We ran r2SCAN with semicore states on an O atom (bonded to 2 In and 2 Zn at 1.95 to 2.18 Å) in amorphous InGaZnO4 of low density (5.24 g/cm³) (defect-free, quenched sample 6) (remark: such values missed their lab check; a learned potential made the glass) and found that its electric quadrupole coupling constant C_Q of the O-17 nucleus is 2.84 MHz.

When an O atom (bonded to 1 In, 1 Ga and 1 Zn; 2.39 Å from the defect) at interstitial H (charge +1; as a hydroxyl; nearest metals Zn at 2.5 Å, In at 2.7 Å, Ga at 2.8 Å, Ga at 3.0 Å and In at 3.1 Å) in a-In–Ga–Zn–O with cation ratio In:Ga:Zn = 3:1:2 is calculated with HSE06 on r2SCAN geometries (remark: such values missed their lab check; a learned potential made the glass; the structure isn't a minimum in HSE06), the electric quadrupole coupling constant C_Q of the O-17 nucleus is 5.09 MHz.

We ran LAK on r2SCAN geometries on an O atom (bonded to 1 In and 2 Ga; to 1 In and 3 Ga without the defect; 3.13 Å from the defect) at interstitial H (charge +1; as a hydroxyl; nearest metals In at 2.7 Å, Ga at 2.9 Å, In at 2.9 Å, Ga at 3.2 Å and Ga at 3.3 Å) in a-In–Ga–Zn–O with cation ratio In:Ga:Zn = 1:2:1 (remark: such values missed their lab check; a learned potential made the glass; includes a lasting rearrangement of the glass) and found that its electric quadrupole coupling constant C_Q of the O-17 nucleus is 4.90 MHz.

We ran HSE06 on r2SCAN geometries on an O atom (bonded to 3 In and 2 Zn; to 2 In and 2 Zn without the defect; 2.74 Å from the defect) at an O vacancy holding one H (charge +1; as H on metal; the missing O was bonded to 1 In and 3 Zn; nearest metals Zn at 1.7 Å, In at 2.1 Å, Zn at 2.2 Å, Zn at 2.5 Å and Zn at 3.1 Å) in In-Zn-O in the amorphous phase (In:Zn at. ratio 1:3) (remark: such values missed their lab check; a learned potential made the glass) and found that its electric quadrupole coupling constant C_Q of the O-17 nucleus is -2.68 MHz.

When an O atom (bonded to 4 In at 2.08 to 2.55 Å) in In-Ga-O in the amorphous phase (In:Ga at. ratio 2:1) (quenched sample no. 1, free of defects) is calculated with r2SCAN with semicore states (remark: such values missed their lab check; a learned potential made the glass), the electric quadrupole coupling constant C_Q of the O-17 nucleus is -1.47 MHz.

When an O atom (bonded to 4 In; to 3 In without the defect; 3.45 Å from the defect) at interstitial H (charge -1; as a hydroxyl; nearest metals In at 2.6 Å, In at 2.7 Å, In at 2.7 Å, In at 2.8 Å and In at 2.9 Å) in a-In–Ga–Zn–O with cation ratio In:Ga:Zn = 10:1:1 is calculated with LAK on r2SCAN geometries (remark: such values missed their lab check; a learned potential made the glass; it may ionize in a larger cell; metals trap two of the electrons, and in HSE06 such forms are almost never as stable as charge +1), the electric quadrupole coupling constant C_Q of the O-17 nucleus is -2.27 MHz.

When an O atom (bonded to 3 Ga; 2.71 Å from the defect) at an O vacancy holding one H (charge -1; as H on metal; the missing O was bonded to 2 Ga and 1 Zn; nearest metals Zn at 1.2 Å, Ga at 1.8 Å, Ga at 2.2 Å, Zn at 3.1 Å and Zn at 3.6 Å) in a-In–Ga–Zn–O with cation ratio In:Ga:Zn = 1:3:2 is calculated with HSE06 on r2SCAN geometries (remark: such values missed their lab check; a learned potential made the glass; metals trap two of the electrons, and in HSE06 such forms are almost never as stable as charge +1; includes a lasting rearrangement of the glass), the electric quadrupole coupling constant C_Q of the O-17 nucleus is 5.79 MHz.

We ran HSE06 on r2SCAN geometries on an O atom (bonded to 3 In and 1 Zn; 2.57 Å from the defect) at interstitial H (charge -1; as H on metal; nearest metals In at 1.8 Å, In at 2.0 Å, In at 2.9 Å, In at 3.0 Å and Ga at 3.0 Å) in amorphous In-Ga-Zn oxide (In:Ga:Zn = 4:1:1) (remark: such values missed their lab check; a learned potential made the glass; usually not the lowest form at this charge) and found that its electric quadrupole coupling constant C_Q of the O-17 nucleus is 2.96 MHz.